First-principles data

Q: What does r2SCAN+rVV10 give for InCl3/hydroxylated m-ZrO2(-111), bridging OH density 4.5 nm⁻² (coverage 0.75 per nm², intact) (remark: a bond of the surface opens)?
A: The closest bonding distance of adsorbate Cl to surface Zr is 2.76 Å, the closest bonding distance of adsorbate In to surface O is 2.10 Å, the shortest H-bond distance r(H···Cl), surface O-H donor is 2.44 Å and the largest Δd(In-Cl) on adsorption is 0.194 Å.